Calculated properties

crystal	space group	system	functional	remark	result
Si occupying Ru sites at the coincidence-lattice interface of RuAl(110) against Ta-terminated TaN(0001) (WC structure)	-	one solute atom per 1.51 nm², matched at 6:10 surface cells, rotated by 24.7°, TaN strained by 1.6% and -0.5%	DFT-PBEsol	not checked against measurements; an idealized interface, with no sites tried inside the TaN; a lower, rearranged form isn't counted	solute binding energy at the most stable site relative to a substitutional site in bulk RuAl, negative if bound -0.27 eV
galena (lead sulfide)	Fm$\bar{3}$m, No. 225	Sb dopant on a Pb site, with the pure elements as reservoirs	r2SCAN+rVV10 with HSE06 band edges	not checked against measurements	ΔH$_{f}$ (E$_{F}$ = E$_{VBM}$ + E$_{g}$/2) 1.10 eV; favored charge state for the Fermi level at the gap center 1 e
wurtzite aluminum nitride	P6$_{3}$mc, No. 186	complex formed by a Zr dopant on an Al site and a Si dopant on an Al site, charge +1, C1 symmetry, atom: the defect's Si, with 4 N as neighbours	PBEsol at r2SCAN's lattice	-	Einstein wavenumber ν̃_E in the stiffest direction with the remaining atoms held fixed 570 cm-1
gaseous GeH2F	-	name: fluorogermyl radical	binary-encounter-Bethe (BEB) theory on G0W0 levels//ωB97X-D3(BJ)	not checked against measurements	electron energy at the peak of the ionisation cross section 78 eV
amorphous oxide with a metal composition of In:Ga:Zn = 1:4:1	-	Zn atom (bonded to 4 O; 2.87 Å from the defect) at interstitial H (charge -1; as H on metal; nearest metals Zn at 1.8 Å, In at 1.9 Å, Ga at 2.9 Å, Zn at 2.9 Å and In at 3.1 Å)	HSE06 on r2SCAN geometries	such values missed their lab check; a learned potential made the glass; usually not the lowest form at this charge	⁶⁷Zn quadrupolar coupling constant C_Q 15.8 MHz
amorphous HfO$_{2}$ film on a monolayer of WS$_{2}$	-	O atom (bonded to 2 Hf at 1.97 to 1.98 Å with an angle of 102°; 0.0 Å from the defect's centre; 1.2 Å into the amorphous HfO2 from the interface) at an O dangling bond (backed by two Hf) (charge -1; 1.2 Å into the amorphous HfO2 from the interface) in a stack	r2SCAN ΔSCF on HSE06+D3(BJ) geometries	atoms' shifts narrowly missed their lab check; one small model of the interface	O 1s core-electron binding energy shift (ΔCEBE), zeroed at the interior average of the amorphous HfO$_{2}$ film without the defect -1.56 eV
W	Pm-3n	A15 structure, in shear on (011) along [100], other stresses relaxed	RPBE	not checked against measurements	engineering shear strain γ$_{m}$ corresponding to the stress maximum 24.5 %
reaction CH$_{3}$C* → CH$_{2}$C* + H* on Al-terminated D023-ZrAl$_{3}$(110)	-	-	rev-vdW-DF2	not checked against measurements	reaction energy relative to isolated adsorbed species, without coadsorbate interactions -0.02 eV
clean (100) facet of ZrN	-	ordered monolayer of the carboxylic acid C5H10O2 (R-COOH → RCOO* + ½ H2, R = butyl), 3.82 molecules per nm², 2 per cell	rev-vdW-DF2	this kind of calculation missed its lab check; such changes were mostly too negative	work-function modification Δϕ due to the coating 0.16 eV
amorphous indium zinc oxide with an atomic In:Zn ratio of 1:3	-	H atom (neighbours Zn at 1.74 Å (which has 3 O), Zn at 1.80 Å (4 O); nearest O at 2.66 and 2.77 Å) at an O vacancy holding one H (charge -1; as H on metal; the missing O was bonded to 1 In and 3 Zn; nearest metals Zn at 1.9 Å, Zn at 2.1 Å, Zn at 2.1 Å, In at 2.2 Å and Zn at 3.1 Å)	HSE06 on r2SCAN geometries	such values missed their lab check, which had only other elements; a learned potential made the glass; it may ionize in a larger cell; metals trap two of the electrons, and in HSE06 such forms are almost never as stable as charge +1	²H quadrupole coupling constant C_Q 0.065 MHz; electric field gradient asymmetry parameter 0.03
hydroxylated (101) surface of α-cristobalite SiO$_{2}$, 4.9 OH nm⁻², all single silanols	-	reaction O-H* + Co(MeCp)2 → O-Co(MeCp)* + MeCpH (first ligand exchange), 1.63 nm² cell	HSE06-D3(BJ)//r2SCAN+rVV10	r2SCAN+rVV10 missed its lab check on barriers; a spin crossing wasn't calculated; its electronic state is in doubt	overall reaction barrier, maximum energy rise from any state to a subsequent state, including product desorption 1.37 eV
wurtzite BeO	P63mc	N migration by the interstitial mechanism, path: the lowest for long-range travel, charge -1	DFT-r2SCAN	not checked against measurements	migration barrier 1.67 eV; pressure derivative of the migration barrier, dE_m/dP 0.0 Å³; dE_m/dε for in-plane biaxial strain, (001) plane (ε > 0 in tension) -128 meV/%; minimum strain derivative of the migration barrier over orientations, uniaxial stress along [100] (tensile strain positive) -114 meV/%; maximum strain derivative of the migration barrier over orientations, uniaxial stress along [100] (tensile strain positive) 83 meV/%
an extra Pt atom in fluorosilicate glass (SiOF) with 7% F	-	charge 0, mean over cells	DD-PBE0 on r2SCAN geometries	not checked against measurements; the glass is a bond-switching model	energy barrier to migrate 10 Å from the most stable site 1.40 eV
uncoated rutile-phase SnO$_{2}$(110)	-	ordered monolayer of the carboxylic acid C12H24O2 (R-COOH → RCOO* + H*, R = undecyl, H* on a surface anion)	r2SCAN+rVV10 on rev-vdW-DF2 geometries	not checked against measurements; sensitive to the slab's thickness; a small difference, which magnifies errors	differential reaction energy per molecule from 2.33 to 3.11 molecules/nm² (negative = favorable) -2.5 eV
gaseous SnF(NH2)3	-	name: triamidofluorotin	binary-encounter-Bethe (BEB) theory on G0W0 levels//ωB97X-D3(BJ)	this method missed its lab check	σ$_{max}$ (total electron-impact ionization) 12.8 Å²
iridium (Ir)	Fm$\bar{3}$m, No. 225	(111) cleavage with Cr replacing Ir atoms at the fracture plane, 3.91 Cr per nm² or 1 per 4 primitive cells of the plane, neutral cell, cut between atomic planes 2.22 Å apart, with Cr on the relaxed surface after cleaving	DFT-r2SCAN	r2SCAN probably overstates the clean faces' magnetism	Cr Bader charge 1.06 e; minimum Cr-Ir distance 2.719 Å; z(Cr) − z(topmost host atom) 0.09 Å; local magnetic moment on Cr 2.90 μ_B